We ran rev-vdW-DF2 on SiH₂Cl₂(ads) → SiHCl₂(ads) + H(ads) on NiSi₂(111) (Si termination, Cl precoverage 8.7 nm⁻²) (1.15 nm² surface supercell) (remark: this method missed its lab check on clean surfaces' barriers; the surface itself rearranges; an adsorbed state may be short-lived) and found that its transition-state energy relative to the separately adsorbed products is 0.98 eV.
We ran RPBE//rev-vdW-DF2 on SiH₄* → SiH₃* + H* on CoSi(100) (Co/Si-terminated) with 0.6 nm⁻² of preadsorbed 1,4-diisopropyl-1,4-diazabutadiene (1.56 nm² cell, iPr-dad: 1,4-diisopropyl-1,4-diazabutadiene) (remark: the saddle has no imaginary mode on a rigid slab; the saddle is mainly another motion than the bond's breaking) and found that its transition-state energy relative to the separately adsorbed products is 0.44 eV and its apparent activation energy relative to the gas-phase reactant is -0.41 eV.
We ran RPBE//rev-vdW-DF2 on SiHCl₃* → SiHCl₂* + Cl* on Ni/Si-terminated NiSi(111) with 1.9 EtCp/nm² preadsorbed (1.54 nm² surface supercell) (remark: the layer rearranges into a higher form than its reference, and a lower one may exist) and found that its transition-state energy relative to the separately adsorbed products is 2.77 eV and its apparent activation energy relative to the gas-phase reactant is 1.70 eV.
When Si₃H₈* → SiH₃SiHSiH₃* + H* on the Si-terminated tetragonal WSi₂(112) surface with 4.8 CH₃/nm² preadsorbed (1.24 nm² surface supercell) is calculated with RPBE//rev-vdW-DF2 (remark: the layer rearranges into a higher form than its reference, and a lower one may exist; the barrier may be too high, as the path starts above the reactants' lowest state; the surface itself rearranges), the transition-state energy relative to the separately adsorbed products is 1.26 eV.
When SiH₄(ads) → SiH₃(ads) + H(ads) on TaSi₂(10-12) (Si termination, I precoverage 6.5 nm⁻²) (1.53 nm² surface supercell) is calculated with rev-vdW-DF2 (remark: this method missed its lab check on clean surfaces' barriers; the surface itself rearranges; the layer rearranges into a higher form than its reference, and a lower one may exist; an adsorbed state may be short-lived; the barrier may be far too high, as the path may not begin at the reactant's lowest pose; the search may have missed a lower arrangement of the layer; getting through the layer probably has a higher barrier), the transition-state energy relative to the separately adsorbed products is 0.40 eV.
When Si₃H₈(ads) → SiH₃SiHSiH₃(ads) + H(ads) on Mo₃Si(110) (Si termination, I precoverage 5.9 nm⁻²) (1.35 nm² surface supercell) is calculated with RPBE//rev-vdW-DF2 (remark: an adsorbate has partly split; the layer rearranges into a higher form than its reference, and a lower one may exist), the transition-state energy relative to the separately adsorbed products is 0.24 eV.
We ran rev-vdW-DF2 on Si₃H₈(ads) → SiH₃SiHSiH₃(ads) + H(ads) on NbSi₂(10-12) (Si termination, Cl precoverage 9.1 nm⁻²) (1.53 nm² surface supercell) (remark: this method missed its lab check on clean surfaces' barriers; the surface itself rearranges; the layer rearranges into a lower form than its reference; the layer rearranges into a higher form than its reference, and a lower one may exist; the layer has a lower arrangement that the search missed; the barrier may be too high, as the path starts above the reactants' lowest state; the search may have missed a lower arrangement of the layer; may include a further rebuilding of the surface) and found that its transition-state energy relative to the separately adsorbed products is 1.97 eV.
When SiH₄* → SiH₃* + H* on I-precovered, Si-terminated tetragonal MoSi₂(112) (6.5 I/nm²) (1.24 nm² surface supercell) is calculated with RPBE//rev-vdW-DF2 (remark: the surface itself rearranges; the layer rearranges into a lower form than its reference; the layer has a lower arrangement that the search missed), the transition-state energy relative to the separately adsorbed products is 0.92 eV.
We ran r2SCAN+rVV10//rev-vdW-DF2 on the dissociation of adsorbed NiCl₂ into adsorbed NiCl and Cl on Al/Ni-terminated NiAl(110) at a preadsorbed Ni coverage of 22.4 nm⁻² (0.94 nm² surface supercell) (remark: the same calculation in rev-vdW-DF2 missed its lab check on clean surfaces' barriers; the surface itself rearranges; may include the slab's own magnetism; the layer rearranges into a higher form than its reference, and a lower one may exist; an adsorbed state may be short-lived; the layer rearranges into a lower form than its reference; the saddle has no imaginary mode on a rigid slab; the program warned about an electronic state; the saddle is mainly another motion than the bond's breaking) and found that its transition-state energy relative to the separately adsorbed products is 0.11 eV.
We ran RPBE//rev-vdW-DF2 on SiH₃CH₃* → SiH₂CH₃* + H* over RuSi(110) in the CsCl structure type, Ru/Si-terminated, carrying 6.2 CO/nm² (0.97 nm² surface supercell) and found that its transition-state energy relative to the separately adsorbed products is 0.90 eV, its apparent activation energy relative to the gas-phase reactant is 0.76 eV and its change in apparent activation energy relative to the clean surface, both measured from the gas phase is 1.24 eV.
We ran optB88-vdW//rev-vdW-DF2 on the reaction HCOOH* → HCO* + OH* on Ru(10-15) precovered with 2.4 Me-amd per nm² (1.69 nm² cell, Me-amd: N,N'-dimethylacetamidinate) (remark: the same calculation in rev-vdW-DF2 missed its lab check on clean surfaces' barriers; an adsorbed state may be short-lived) and found that its transition-state energy relative to the separately adsorbed products is 1.08 eV.
When the reaction Si2H6* → 2 SiH3* on Ni-terminated δ-Ni2Si(100) (axes b < a < c) precovered with 2.9 CH2CHCH2 per nm² (1.05 nm² cell) is calculated with optB88-vdW//rev-vdW-DF2 (remark: the same calculation in rev-vdW-DF2 missed its lab check on clean surfaces' barriers; the layer rearranges into a higher form than its reference, and a lower one may exist; only an estimate, as no saddle converged), the transition-state energy relative to the separately adsorbed products is 1.38 eV and the apparent activation energy relative to the gas-phase reactant is -0.78 eV.
We ran optB88-vdW//rev-vdW-DF2 on the reaction Al(CH₃)₃* → Al(CH₃)₂* + CH₃* on Al/Rh-terminated RhAl(110) precovered with 3.0 PF₃ per nm² (1.01 nm² surface supercell) (remark: the same calculation in rev-vdW-DF2 missed its lab check on clean surfaces' barriers) and found that its transition-state energy relative to the separately adsorbed products is 0.39 eV and its apparent activation energy relative to the gas-phase reactant is -1.19 eV.
When fluorine-assisted abstraction N₂H₄* + F* → NH₂NH* + HF* on Ir(211) precovered with 12.8 F per nm² (1.09 nm² surface supercell) is calculated with rev-vdW-DF2 (remark: this method missed its lab check on clean surfaces' barriers; the layer rearranges into a higher form than its reference, and a lower one may exist; an adsorbed state may be short-lived), the transition-state energy relative to the separately adsorbed products is 0.74 eV.
We ran optB88-vdW//rev-vdW-DF2 on the reaction Al(CH3)3* → Al(CH3)2* + CH3* on Al-terminated γ-TiAl(110) precovered with 4.4 N(CH3)2 per nm² (1.37 nm² cell) (remark: the same calculation in rev-vdW-DF2 missed its lab check on clean surfaces' barriers; the layer rearranges into a higher form than its reference, and a lower one may exist; the saddle has no imaginary mode on a rigid slab) and found that its transition-state energy relative to the separately adsorbed products is 1.42 eV.
We ran RPBE//rev-vdW-DF2 on bond scission in CoCl₂* yielding CoCl* + Cl* on Si-terminated CoSi₂(111) after adsorption of an additional 16.1 Si atoms nm⁻² (1.12 nm² surface supercell) and found that its transition-state energy relative to the separately adsorbed products is 1.04 eV, its apparent activation energy relative to the gas-phase reactant is -1.46 eV and its change in apparent activation energy relative to the clean surface, both measured from the gas phase is 0.60 eV.
We ran rev-vdW-DF2 on the reaction Si2H6* → 2 SiH3* on Si-terminated C54-TiSi2(111) precovered with 5.9 I per nm² (1.36 nm² surface supercell) (remark: this method missed its lab check on clean surfaces' barriers; the surface itself rearranges; the layer has a lower arrangement that the search missed; the saddle has no imaginary mode on a rigid slab; the layer rearranges into a higher form than its reference, and a lower one may exist) and found that its transition-state energy relative to the separately adsorbed products is 1.74 eV.
When the reaction HI* → H* + I* on Rh(111) precovered with 1.9 (MeCp) per nm² (1.57 nm² cell) is calculated with r2SCAN+rVV10//rev-vdW-DF2 (remark: the same calculation in rev-vdW-DF2 missed its lab check on clean surfaces' barriers; the saddle is mainly another motion than the bond's breaking; the slab's lower magnetic state isn't used), the transition-state energy relative to the separately adsorbed products is 2.29 eV.
We ran rev-vdW-DF2 on the reaction AlH(CH3)2* → AlH(CH3)* + CH3* on Al-terminated RuAl(100) precovered with 1.9 dmbd per nm² (1.61 nm² cell, dmbd: 2,3-dimethylbutadiene) (remark: this method missed its lab check on clean surfaces' barriers; the program warned about an electronic state) and found that its transition-state energy relative to the separately adsorbed products is 0.81 eV.
We ran RPBE//rev-vdW-DF2 on the reaction SiH2I2* → SiHI2* + H* on Si-terminated PtSi(011) (axes b < a < c) precovered with 17.7 Pt per nm² (1.58 nm² cell) (remark: a pose with a barely broken bond is lower; an adsorbed state may be short-lived; the saddle is mainly another motion than the bond's breaking) and found that its transition-state energy relative to the separately adsorbed products is 1.25 eV.
We ran RPBE//rev-vdW-DF2 on the reaction Mo(CH3C(O)CC(CH3)O)(acac)* → Mo(acac)* + CH3C(O)CC(CH3)O* on Mo(110) precovered with 11.4 O per nm² (1.75 nm² cell, acac: acetylacetonate) (remark: the layer has a lower arrangement that the search missed; the layer rearranges into a higher form than its reference, and a lower one may exist; the barrier may be too low, as DFT didn't follow the whole path) and found that its transition-state energy relative to the separately adsorbed products is 3.40 eV.
We ran rev-vdW-DF2 on the reaction CH3C(C)O* → CH3CC* + O* on Si-terminated MnP-type RhSi(011) (axes b < a < c) precovered with 15.2 Si per nm² (1.58 nm² cell) (remark: this method missed its lab check on clean surfaces' barriers; the barrier may be too high, as the path starts above the reactants' lowest state; the surface itself rearranges) and found that its transition-state energy relative to the separately adsorbed products is 1.90 eV.